Computed values

Compound, Symmetry, Functional, Remark, Bulk modulus [GPa]
intermetallic FeRh4, "I4/m, No. 87", PET-OMat-S (machine-learned potential), not the ground state, 202